H3O⁺-assisted Si–O bond scission by HF in the hafnium silicate cluster Si(OH)3-OHf(OH)3 in water, 3 further explicit waters, etchant at 1 mol/L, its parts already together, associative path | ωB97M-V/C-PCM//B3LYP-D4 (remark: this method missed its lab check; the metal has fewer neighbors than in many solids, so may react far more easily than its film; the metal may hold too few waters; forms with a further bridge, which can be much lower, were left out) | maximum Gibbs energy rise from the reactants or any minimum to a later transition state at 25 °C 53.5 kJ/mol | log10 of the per-bond transition state theory rate in s⁻¹ at 25 °C with 1 M preformed etchant complex 3.4
the aqueous cleavage of the Si-O bond of SiF3-OPO(OH)2 (a cluster model of phosphosilicate glass) by acid hydrolysis with H3O⁺, 3 further explicit waters, etchant at 1 mol/L, associative path | LC-ωPBE-D3(BJ)/SMD//B3LYP-D4 (remark: this method missed its lab check; probably too high, as the hydronium must stay beside the bond) | Gibbs free energy barrier at 25 °C (largest rise from the reactants or any preceding minimum, including off-path minima) 36.2 kJ/mol | log10 of the per-bond transition state theory rate in s⁻¹ at 25 °C in 1 M etchant 6.5
the aqueous cleavage of the Si-O bond of SiF3-OSiH3 (a cluster model of SiO2) by HO2⁻ (keeping its O-O bond), 3 further explicit waters, etchant at 1 mol/L, associative path | LC-ωPBE-D3(BJ)/SMD//B3LYP-D4 (remark: this method missed its lab check) | Gibbs free energy barrier at 25 °C (largest rise from the reactants or any preceding minimum, including off-path minima) 56.7 kJ/mol | log10 of the per-bond transition state theory rate in s⁻¹ at 25 °C in 1 M etchant 2.9
aqueous cleavage of the Sn-O bond of Sn(OH)3-OGa(OH)2(H2O) (a cluster model of an oxide of In, Ga, Zn or Sn, such as IGZO or ITO) by HF, 3 further explicit waters, etchant at 1 mol/L, a path on which the metal first binds the new group | PBE0-D3(BJ)/SMD//B3LYP-D4 (remark: this method missed its lab check; the metal has fewer neighbors than in many solids, so may react far more easily than its film; the metal may hold too few waters; ωB97M-V's barriers on metals are below measured ones; forms with a further bridge, which can be much lower, were left out) | maximum Gibbs energy rise from the reactants or any minimum to a later transition state at 25 °C 48.8 kJ/mol | log10 of the per-bond transition state theory rate in s⁻¹ at 25 °C in 1 M etchant 4.2
Ge–O bond cleavage in Ge(OH)2F-OGe(OH)3 (a cluster model of GeO2) by HCl in aqueous solution, 3 further explicit waters, etchant at 1 mol/L, its parts already together, associative path | ωB97M-V/C-PCM//B3LYP-D4 (remark: this method missed its lab check) | maximum Gibbs energy rise from the reactants or any minimum to a later transition state at 25 °C 23.4 kJ/mol | log10 of the per-bond transition state theory rate in s⁻¹ at 25 °C with 1 M preformed etchant complex 8.7
neutral aqueous hydrolysis of GeH3–SiH3 (a cluster mimicking SiGe) at the Ge–Si bond, 3 further explicit waters, in pure water, an alternative to the lowest path found, direct path with no adduct | ωB97M-V/C-PCM//B3LYP-D4 (remark: this method missed its lab check; ωB97M-V's barriers for Ge and SiGe are far above those from measured etch rates) | maximum Gibbs energy rise from the reactants or any minimum to a later transition state at 25 °C 212.7 kJ/mol
aqueous cleavage of the Hf-O bond of Hf(OH)3-OTi(OH)3 (a cluster model of doped or mixed HfO2) by acid hydrolysis with H3O⁺, 3 further explicit waters, etchant at 1 mol/L, hydrolysis | PBE0-D3(BJ)/SMD//B3LYP-D4 (remark: this method missed its lab check; the metal has fewer neighbors than in many solids, so may react far more easily than its film; the metal may hold too few waters; ωB97M-V's barriers on metals are below measured ones; forms with a further bridge, which can be much lower, were left out) | maximum Gibbs energy rise from the reactants or any minimum to a later transition state at 25 °C 68.5 kJ/mol | log10 of the per-bond transition state theory rate in s⁻¹ at 25 °C in 1 M etchant 0.8
the aqueous cleavage of the Si-C bond of SiF3-CH3 (a cluster model of a low-k organosilicate) by HF, 1 further explicit water, etchant at 1 mol/L, associative path | ωB97M-V/SMD//B3LYP-D4 (remark: this method missed its lab check) | maximum Gibbs energy rise from the reactants or any minimum to a later transition state at 25 °C 145.9 kJ/mol | log10 of the per-bond transition state theory rate in s⁻¹ at 25 °C in 1 M etchant -12.8 | log_10 of the per-bond second-order Eyring rate constant (M⁻¹ s⁻¹) at 25 °C in the dilute limit -12.8
water-induced splitting of the Si–N linkage of Si(NHSiH3)2(OH)-NHSiH3 (a molecular model of silicon nitride) in aqueous media, 3 further explicit waters, in pure water, an alternative to the lowest path found, associative path | DLPNO-CCSD(T)/CBS//B3LYP-D4 plus ωB97M-V/SMD solvation (remark: this method missed its lab check; ωB97M-V's Si-N barriers are far below those from measured etch rates) | maximum Gibbs energy rise from the reactants or any minimum to a later transition state at 25 °C 119.6 kJ/mol
OH⁻-mediated Si–O bond scission in the SiO2 model cluster Si(OH)3-OSi(OH)3 in water, 4 further explicit waters, etchant at 1 mol/L, associative path | r2SCAN-D4/SMD//B3LYP-D4 (remark: this method missed its lab check) | maximum Gibbs energy rise from the reactants or any minimum to a later transition state at 25 °C 60.8 kJ/mol | log10 of the per-bond transition state theory rate in s⁻¹ at 25 °C in 1 M etchant 2.1
silicon nitride wet-etch step in which aqueous H3O⁺ breaks the Si-N bond of the model cluster Si(NH2)3-NHSiH3 by acid hydrolysis, 3 further explicit waters, etchant at 1 mol/L, associative path | LC-ωPBE-D3(BJ)/SMD//B3LYP-D4 (remark: this method missed its lab check; probably overstates the barrier, as another protonated group would leave first; another path, with a much lower barrier, may be taken instead; ωB97M-V's Si-N barriers are far below those from measured etch rates) | maximum Gibbs energy rise from the reactants or any minimum to a later transition state at 25 °C 56.6 kJ/mol | log10 of the per-bond transition state theory rate in s⁻¹ at 25 °C in 1 M etchant 2.9
HF-induced Si–Si bond scission in the silicon model cluster Si(OH)3–SiH3 in the aqueous phase, 2 further explicit waters, etchant at 1 mol/L, associative path | LC-ωPBE-D3(BJ)/SMD//B3LYP-D4 (remark: this method missed its lab check) | maximum Gibbs energy rise from the reactants or any minimum to a later transition state at 25 °C 105.2 kJ/mol | log10 of the per-bond transition state theory rate in s⁻¹ at 25 °C in 1 M etchant -5.6
wet-etch reaction in which aqueous OH⁻ breaks the Si-Si bond of silicon modeled as a SiH2(SiH3)-SiH3 cluster, 3 further explicit waters, etchant at 1 mol/L, associative path | ωB97M-V/SMD//B3LYP-D4 (remark: this method missed its lab check) | maximum Gibbs energy rise from the reactants or any minimum to a later transition state at 25 °C 54.0 kJ/mol | log10 of the per-bond transition state theory rate in s⁻¹ at 25 °C in 1 M etchant 3.3 | log_10 of the per-bond second-order Eyring rate constant (M⁻¹ s⁻¹) at 25 °C in the dilute limit 3.3
breaking of the Si-O bond in a cluster model of SiO2, Si(OH)3-OSi(OH)3, by HF with H3O⁺ participation in the aqueous phase, 3 further explicit waters, etchant at 1 mol/L, its parts already together, associative path | r2SCAN-D4/SMD//B3LYP-D4 (remark: this method missed its lab check) | maximum Gibbs energy rise from the reactants or any minimum to a later transition state at 25 °C 52.3 kJ/mol | log10 of the per-bond transition state theory rate in s⁻¹ at 25 °C with 1 M preformed etchant complex 3.6
aqueous cleavage of the Si-O bond of Si(OCH3)2(CH=CH2)-OCH3 by acid hydrolysis with H3O⁺, 3 further explicit waters, etchant at 1 mol/L, associative path | PBE0-D3(BJ)/SMD//B3LYP-D4 (remark: this method missed its lab check; probably too high, as the hydronium must stay beside the bond) | maximum Gibbs energy rise from the reactants or any minimum to a later transition state at 25 °C 82.8 kJ/mol | log10 of the per-bond transition state theory rate in s⁻¹ at 25 °C in 1 M etchant -1.7
Si-Cl cleavage by H2O(l) in SiCl(OH)2-Cl, 3 further explicit waters, in pure water, associative path | r2SCAN-D4/SMD//B3LYP-D4 (remark: this method missed its lab check) | maximum Gibbs energy rise from the reactants or any minimum to a later transition state at 25 °C 35.8 kJ/mol | log10 of the pseudo-first-order Eyring rate constant per bond in s⁻¹ at 25 °C in pure water 6.5
Sc–O bond scission in Sc(OH)2(H2O)-OSc(OH)2(H2O), a molecular model of Sc2O3, via acidic hydrolysis with H3O⁺ in water, 3 further explicit waters, etchant at 1 mol/L, hydrolysis | r2SCAN-D4/SMD//B3LYP-D4 (remark: this method missed its lab check; the metal has fewer neighbors than in many solids, so may react far more easily than its film; the metal may hold too few waters; ωB97M-V's barriers on metals are below measured ones; forms with a further bridge, which can be much lower, were left out) | maximum Gibbs energy rise from the reactants or any minimum to a later transition state at 25 °C 53.6 kJ/mol | log10 of the per-bond transition state theory rate in s⁻¹ at 25 °C in 1 M etchant 3.4
HO2⁻-induced Ge–Si scission in Ge(SiH3)(OH)2-SiH3 (a cluster mimicking SiGe) in aqueous medium via a pathway that preserves the reagent's O–O bond, 3 further explicit waters, etchant at 1 mol/L, an alternative to the lowest path found, associative path | ωB97M-V/SMD//B3LYP-D4 (remark: this method missed its lab check; rough, as a constrained structure stands in for a saddle; ωB97M-V's barriers for Ge and SiGe are far above those from measured etch rates) | maximum Gibbs energy rise from the reactants or any minimum to a later transition state at 25 °C 89.7 kJ/mol
aqueous cleavage of the Si-O bond of Si(OSi(OH)3)(OH)2-OSi(OH)3 (a cluster model of SiO2) by water, 3 further explicit waters, in pure water, an alternative to the lowest path found, associative path | ωB97M-V/C-PCM//B3LYP-D4 (remark: this method missed its lab check) | maximum Gibbs energy rise from the reactants or any minimum to a later transition state at 25 °C 87.5 kJ/mol
Hf–O bond-breaking reaction in the etching of HfO2 by aqueous HF2⁻ with NH4⁺, modeled by the Hf(OH)3-OHf(OH)3 cluster, 3 further explicit waters, etchant at 1 mol/L, its parts already together, an alternative to the lowest path found, a path on which the metal first binds the new group | ωB97M-V/SMD//B3LYP-D4 (remark: this method missed its lab check; the metal has fewer neighbors than in many solids, so may react far more easily than its film; the metal may hold too few waters; ωB97M-V's barriers on metals are below measured ones; forms with a further bridge, which can be much lower, were left out) | maximum Gibbs energy rise from the reactants or any minimum to a later transition state at 25 °C 93.9 kJ/mol
the aqueous cleavage of the In-P bond of InCl2(H2O)-PH2 (a cluster model of InP) by HF, 3 further explicit waters, etchant at 1 mol/L, an alternative to the lowest path found, a path on which the metal first binds the new group | r2SCAN-D4/SMD//B3LYP-D4 (remark: this method missed its lab check; rough, as a constrained structure stands in for a saddle; the metal has fewer neighbors than in many solids, so may react far more easily than its film; the metal may hold too few waters; ωB97M-V's barriers on metals are below measured ones) | maximum Gibbs energy rise from the reactants or any minimum to a later transition state at 25 °C 50.8 kJ/mol
aqueous Si(OH)3-OPO(OH)2 + H2O reaction (Si–O cleavage, cluster model of phosphosilicate glass), 3 further explicit waters, in pure water, associative path | r2SCAN-D4/SMD//B3LYP-D4 (remark: this method missed its lab check) | maximum Gibbs energy rise from the reactants or any minimum to a later transition state at 25 °C 43.8 kJ/mol | log10 of the pseudo-first-order Eyring rate constant per bond in s⁻¹ at 25 °C in pure water 5.1
aqueous cleavage of the Hf-O bond of Hf(OH)3-OTi(OH)3 (a cluster model of doped or mixed HfO2) by H2O2 (keeping its O-O bond), 3 further explicit waters, etchant at 1 mol/L, a path on which the metal first binds the new group | r2SCAN-D4/SMD//B3LYP-D4 (remark: this method missed its lab check; the metal has fewer neighbors than in many solids, so may react far more easily than its film; the metal may hold too few waters; ωB97M-V's barriers on metals are below measured ones; forms with a further bridge, which can be much lower, were left out) | Gibbs free energy barrier at 25 °C (largest rise from the reactants or any preceding minimum, including off-path minima) 70.1 kJ/mol | log10 of the per-bond transition state theory rate in s⁻¹ at 25 °C in 1 M etchant 0.5
splitting of the Si–N linkage of Si(NH2)2(OH)-NHSiH3 (a molecular model of silicon nitride) by a pair of HF molecules in aqueous media, 3 further explicit waters, etchant at 1 mol/L, its parts already together, an alternative to the lowest path found, associative path | ωB97M-V/SMD//B3LYP-D4 (remark: this method missed its lab check; ωB97M-V's Si-N barriers are far below those from measured etch rates) | maximum Gibbs energy rise from the reactants or any minimum to a later transition state at 25 °C 55.4 kJ/mol